DFT results

* amorphous In-Ga-Zn oxide (In:Ga:Zn = 1:3:6), Zn atom (bonded to 4 O; 2.55 Å from the defect) at interstitial H (charge +1; as a hydroxyl; nearest metals Ga at 2.5 Å, Zn at 2.6 Å, In at 3.0 Å, Zn at 3.0 Å and Zn at 3.1 Å): LAK on r²SCAN geometries (remark: such values missed their lab check; a learned potential made the glass; the sign means little, as η is near 1) ⁶⁷Zn quadrupole coupling constant (C_Q) -19.4 MHz
* amorphous In-Zn oxide (In:Zn = 2:1), Zn atom (bonded to 4 O; 3.53 Å from the defect) at an O vacancy holding one H (charge +1; as H on metal; the missing O was bonded to 3 In; nearest metals In at 1.7 Å, In at 2.0 Å, In at 3.3 Å, Zn at 3.5 Å and In at 3.6 Å): HSE06 on r²SCAN geometries (remark: such values missed their lab check; a learned potential made the glass; includes a lasting rearrangement of the glass) ⁶⁷Zn quadrupole coupling constant (C_Q) 7.0 MHz
* amorphous In-Ga-Zn-O (In:Ga:Zn = 2:1:2), Zn atom (bonded to 4 O; 3.35 Å from the defect) at an O vacancy holding two H (charge 0; as two H on metals; the missing O was bonded to 2 In and 1 Zn; nearest metals Zn at 2.0 Å, In at 2.1 Å, Zn at 2.9 Å, In at 3.1 Å and Zn at 3.4 Å): HSE06 on r²SCAN geometries (remark: such values missed their lab check; a learned potential made the glass; includes a lasting rearrangement of the glass; the sign means little, as η is near 1) ⁶⁷Zn quadrupole coupling constant (C_Q) -15.8 MHz
* amorphous ternary oxide containing indium and zinc in a mole ratio of 1 to 3, Zn atom (bonded to 3 O; to 4 O without the defect; 3.38 Å from the defect) at an O vacancy holding two H (charge +2; as one H on metal and a hydroxyl; the missing O was bonded to 4 Zn; nearest metals Zn at 1.9 Å, Zn at 1.9 Å, Zn at 2.1 Å, Zn at 3.2 Å and Zn at 3.4 Å): LAK on r²SCAN geometries (remark: such values missed their lab check; a learned potential made the glass) ⁶⁷Zn quadrupole coupling constant (C_Q) 55.0 MHz
* amorphous ternary oxide containing gallium and zinc in a mole ratio of 1 to 1, Zn atom (bonded to 4 O; 2.88 Å from the defect) at an O vacancy holding one H (charge +1; as H on metal; the missing O was bonded to 1 Ga and 2 Zn; nearest metals Ga at 1.7 Å, Zn at 2.0 Å, Zn at 2.2 Å, Zn at 2.9 Å and Zn at 3.8 Å): HSE06 on r²SCAN geometries (remark: such values missed their lab check; a learned potential made the glass) ⁶⁷Zn quadrupole coupling constant (C_Q) 28.4 MHz
* amorphous In-Ga-Zn-O (In:Ga:Zn = 1:3:2), Zn atom (bonded to 4 O; 3.81 Å from the defect) (the lower in coupling of 2 such) at an O vacancy (charge 0; the missing O was bonded to 2 Ga and 1 Zn; nearest metals Ga at 1.5 Å, Ga at 1.6 Å, Zn at 1.9 Å, Ga at 3.5 Å and Zn at 3.5 Å): HSE06 on r²SCAN geometries (remark: such values missed their lab check; a learned potential made the glass) ⁶⁷Zn quadrupole coupling constant (C_Q) -27.8 MHz
* amorphous InGaZnO4, Zn atom (bonded to 4 O; 3.23 Å from the defect) at an O vacancy with one H 2.2 Å away (charge -1; as H on metal; the missing O was bonded to 1 Ga and 2 Zn; the metals nearest to the vacant site are Zn at 1.6 Å, Ga at 1.7 Å, Zn at 1.7 Å, Zn at 2.7 Å and Zn at 3.3 Å): HSE06 on r²SCAN geometries (remark: such values missed their lab check; a learned potential made the glass; it may ionize in a larger cell; metals trap two of the electrons, and in HSE06 such forms are almost never as stable as charge +1; the sign means little, as η is near 1) ⁶⁷Zn quadrupole coupling constant (C_Q) -31.3 MHz
* amorphous In-Ga-Zn oxide (In:Ga:Zn = 5:1:6), Zn atom (bonded to 4 O; 2.88 Å from the defect) at interstitial H (charge -1; as H on metal; nearest metals In at 1.9 Å, In at 2.1 Å, Zn at 2.7 Å, Zn at 2.9 Å and In at 3.1 Å): LAK on r²SCAN geometries (remark: such values missed their lab check; a learned potential made the glass; usually not the lowest form at this charge; the sign means little, as η is near 1) ⁶⁷Zn quadrupole coupling constant (C_Q) 18.6 MHz
* amorphous In-Ga-Zn oxide (In:Ga:Zn = 3:2:1), Zn atom (bonded to 4 O; 2.45 Å from the defect) at interstitial H (charge -1; as a hydroxyl; nearest metals In at 2.4 Å, Zn at 2.4 Å, In at 2.5 Å, Ga at 2.6 Å and In at 3.1 Å): HSE06 on r²SCAN geometries (remark: such values missed their lab check; a learned potential made the glass; metals trap two of the electrons, and in HSE06 such forms are almost never as stable as charge +1) ⁶⁷Zn quadrupole coupling constant (C_Q) -23.7 MHz
* amorphous ternary oxide containing gallium and zinc in a mole ratio of 2 to 1, Zn atom (bonded to 4 O; 3.43 Å from the defect) at an O vacancy (charge 0; the missing O was bonded to 3 Ga; nearest metals Ga at 1.3 Å, Ga at 1.8 Å, Ga at 2.9 Å, Zn at 3.4 Å and Ga at 3.5 Å): LAK on r²SCAN geometries (remark: such values missed their lab check; a learned potential made the glass; includes a lasting rearrangement of the glass) ⁶⁷Zn quadrupole coupling constant (C_Q) 28.3 MHz
* amorphous In-Zn oxide (In:Zn = 5:1), Zn atom (bonded to 5 O; 2.87 Å from the defect) at an O vacancy (charge +2; the missing O was bonded to 3 In; nearest metals In at 2.2 Å, In at 2.4 Å, In at 2.7 Å, Zn at 2.9 Å and In at 3.4 Å): HSE06 on r²SCAN geometries (remark: such values missed their lab check; a learned potential made the glass) ⁶⁷Zn quadrupole coupling constant (C_Q) 12.8 MHz
* amorphous In-Ga-Zn-O (In:Ga:Zn = 1:1:4), Zn atom (bonded to 4 O; 3.89 Å from the defect) at interstitial H (charge -1; as H on metal; nearest metals Zn at 1.7 Å, In at 2.0 Å, Zn at 2.8 Å, In at 3.3 Å and Zn at 3.4 Å): r2SCAN (remark: such values missed their lab check; a learned potential made the glass; usually not the lowest form at this charge) ⁶⁷Zn quadrupole coupling constant (C_Q) 21.1 MHz, η (EFG) 0.59
* amorphous In-Ga-Zn oxide (In:Ga:Zn = 2:3:1), Zn atom (bonded to 4 O; 2.82 Å from the defect) at an O vacancy holding two H (charge 0; as two H on metals; the missing O was bonded to 1 In, 2 Ga and 1 Zn; nearest metals Ga at 2.0 Å, Ga at 2.2 Å, In at 2.3 Å, Zn at 2.8 Å and Ga at 3.4 Å): LAK on r²SCAN geometries (remark: such values missed their lab check; a learned potential made the glass) ⁶⁷Zn quadrupole coupling constant (C_Q) 47.0 MHz
* amorphous ternary oxide containing indium and zinc in a mole ratio of 1 to 5, Zn atom (bonded to 5 O; 3.28 Å from the defect) at an O vacancy with one H 2.3 Å away (charge -1; as H on metal; the missing O was bonded to 1 In and 4 Zn; the metals nearest to the vacant site are Zn at 1.5 Å, Zn at 1.7 Å, Zn at 2.0 Å, Zn at 2.4 Å and In at 2.4 Å): HSE06 on r²SCAN geometries (remark: such values missed their lab check; a learned potential made the glass; it may ionize in a larger cell; metals trap two of the electrons, and in HSE06 such forms are almost never as stable as charge +1) ⁶⁷Zn quadrupole coupling constant (C_Q) 17.2 MHz
* amorphous In-Ga-Zn-O (In:Ga:Zn = 3:1:1), Zn atom (bonded to 4 O; 3.70 Å from the defect) at interstitial H (charge -1; as a hydroxyl; nearest metals Zn at 2.6 Å, In at 2.9 Å, In at 2.9 Å, Ga at 3.0 Å and In at 3.1 Å): HSE06 on r²SCAN geometries (remark: such values missed their lab check; a learned potential made the glass; it may ionize in a larger cell; metals trap two of the electrons, and in HSE06 such forms are almost never as stable as charge +1) ⁶⁷Zn quadrupole coupling constant (C_Q) 26.6 MHz
* amorphous ternary oxide containing indium and zinc in a mole ratio of 1 to 2, Zn atom (bonded to 4 O; 3.05 Å from the defect) at an O vacancy holding one H (charge -1; as H on metal; the missing O was bonded to 2 In and 2 Zn; nearest metals In at 1.9 Å, Zn at 2.1 Å, Zn at 2.1 Å, In at 2.2 Å and Zn at 3.5 Å): r2SCAN (remark: such values missed their lab check; a learned potential made the glass; it may ionize in a larger cell; metals trap two of the electrons, and in HSE06 such forms are almost never as stable as charge +1) ⁶⁷Zn quadrupole coupling constant (C_Q) 24.6 MHz, η (EFG) 0.60
* amorphous ternary oxide containing indium and zinc in a mole ratio of 1 to 1, Zn atom (bonded to 4 O; 2.56 Å from the defect) at interstitial H (charge -1; as a hydroxyl; nearest metals Zn at 2.6 Å, Zn at 2.6 Å, In at 2.7 Å, In at 2.7 Å and Zn at 3.0 Å): r2SCAN (remark: such values missed their lab check; a learned potential made the glass; it may ionize in a larger cell; metals trap two of the electrons, and in HSE06 such forms are almost never as stable as charge +1; includes a lasting rearrangement of the glass; the sign means little, as η is near 1) ⁶⁷Zn quadrupole coupling constant (C_Q) 32.3 MHz, η (EFG) 0.92
* amorphous Ga-Zn oxide (Ga:Zn = 1:5), Zn atom (bonded to 4 O; 3.15 Å from the defect) at an O vacancy (charge 0; the missing O was bonded to 1 Ga and 3 Zn; nearest metals Ga at 1.5 Å, Zn at 1.6 Å, Zn at 2.7 Å, Zn at 2.8 Å and Zn at 3.1 Å): r2SCAN (remark: such values missed their lab check; a learned potential made the glass) ⁶⁷Zn quadrupole coupling constant (C_Q) -7.6 MHz, η (EFG) 0.54
* amorphous ternary oxide containing gallium and zinc in a mole ratio of 1 to 2, Zn atom (bonded to 3 O; to 4 O without the defect; 2.57 Å from the defect) at an O vacancy (charge +2; the missing O was bonded to 1 Ga and 3 Zn; nearest metals Ga at 2.1 Å, Zn at 2.4 Å, Zn at 2.4 Å, Zn at 2.6 Å and Zn at 3.3 Å): HSE06 on r²SCAN geometries (remark: such values missed their lab check; a learned potential made the glass; includes a lasting rearrangement of the glass) ⁶⁷Zn quadrupole coupling constant (C_Q) 54.1 MHz
* amorphous In-Ga-Zn-O (In:Ga:Zn = 1:4:1), Zn atom (bonded to 4 O; 2.36 Å from the defect) at interstitial H (charge -1; as a hydroxyl; nearest metals Zn at 2.4 Å, Ga at 2.4 Å, Ga at 2.4 Å, Ga at 2.5 Å and Ga at 2.7 Å): LAK on r²SCAN geometries (remark: such values missed their lab check; a learned potential made the glass; metals trap two of the electrons, and in HSE06 such forms are almost never as stable as charge +1; includes a lasting rearrangement of the glass) ⁶⁷Zn quadrupole coupling constant (C_Q) 21.9 MHz
* amorphous In-Ga-Zn-O (In:Ga:Zn = 5:1:3), Zn atom (bonded to 4 O at 1.95 to 2.10 Å), defect-free, quenched sample 6: LAK on r²SCAN geometries (remark: such values missed their lab check; a learned potential made the glass) ⁶⁷Zn quadrupole coupling constant (C_Q) 18.8 MHz
* amorphous In-Ga-Zn-O (In:Ga:Zn = 1:1:2), Zn atom (neighbours O at 1.94, 1.97 and 2.06 Å; H at 1.85 Å; nearest metal In at 2.97 Å; 1.85 Å from the defect) at an O vacancy holding one H (charge -1; as H on metal; the missing O was bonded to 2 In and 2 Zn; nearest metals Zn at 1.7 Å, Zn at 2.0 Å, In at 2.1 Å, In at 2.1 Å and In at 3.1 Å): HSE06 on r²SCAN geometries (remark: such values missed their lab check; a learned potential made the glass; it may ionize in a larger cell; metals trap two of the electrons, and in HSE06 such forms are almost never as stable as charge +1) ⁶⁷Zn quadrupole coupling constant (C_Q) -28.0 MHz, η (EFG) 0.63
* amorphous Ga-Zn oxide (Ga:Zn = 5:1), Zn atom (bonded to 4 O at 1.98 to 2.02 Å), defect-free, quenched sample 8: LAK on r²SCAN geometries (remark: such values missed their lab check; a learned potential made the glass) ⁶⁷Zn quadrupole coupling constant (C_Q) 17.3 MHz
* amorphous In-Ga-Zn oxide (In:Ga:Zn = 4:1:1), Zn atom (bonded to 4 O; 2.95 Å from the defect) at an O vacancy with one H 3.2 Å away (charge -1; as H on metal; the missing O was bonded to 2 In, 1 Ga and 1 Zn; the metals nearest to the vacant site are Ga at 1.5 Å, In at 1.9 Å, In at 2.1 Å, Ga at 3.7 Å and In at 3.8 Å): LAK on r²SCAN geometries (remark: such values missed their lab check; a learned potential made the glass; it may ionize in a larger cell; metals trap two of the electrons, and in HSE06 such forms are almost never as stable as charge +1; includes a lasting rearrangement of the glass; the sign means little, as η is near 1) ⁶⁷Zn quadrupole coupling constant (C_Q) -17.6 MHz